First-principles data

Task: estimate the DFT (r2SCAN) result for Ca2PtO4 (Pbam) (at 300 K).
Answer: median heat-carrier MFP 42 nm, median vg (heat carriers) 3.1 km s⁻¹ and median relaxation time τ of the heat carriers 13 ps

Task: estimate the r²SCAN+U result for MnV2O6 (C2/c) (at 600 K).
Answer: median heat-carrier MFP 1.5 nm, median vg (heat carriers) 2.5 km s⁻¹ and median relaxation time τ of the heat carriers 0.66 ps

Task: estimate the DFT (r2SCAN) result for Y₃InO₆ (R3̄) (T/K = 600).
Answer: median heat-carrier MFP 42 nm, median vg (heat carriers) 3.2 km s⁻¹ and median relaxation time τ of the heat carriers 12 ps

Q: What does DFT (r2SCAN) give for ordered Ba₁.₅Sr₀.₅CaWO₆ (P1) (T/K = 300)?
A: The median heat-carrier MFP is 2.5 nm, the median vg (heat carriers) is 2.1 km s⁻¹ and the median relaxation time τ of the heat carriers is 1.6 ps.